Computed values

r²SCAN and r²SCAN+rVV10 gives orthorhombic C6H8BKN4 (space group No. 36) a high-frequency dielectric constant ε_∞ of 2.57, an ε_ion of 0.77, a refractive index (RI) of 1.60, a n_max − n_min of 0.059, a sub-bandgap reflectance of 0.054 and an electronic polarizability α_e of 17.1 Å³ per formula unit. DFT (r2SCAN) gives cubic CaIn2O4 (calcium indium oxide) (space group No. 227) a high-frequency dielectric constant ε_∞ of 3.71, an ε_ion of 5.59, a refractive index (RI) of 1.93, a n_max − n_min of 0.000, a sub-bandgap reflectance of 0.100 and an electronic polarizability α_e of 11.3 Å³ per formula unit.